Ti8N7 (P4/mmm, tetragonal) by r2SCAN => mean atomic volume 10.1 A^3/atom
InSbSe (Pnma, orthorhombic) by rev-vdW-DF2 => mean atomic volume 30.3 A^3/atom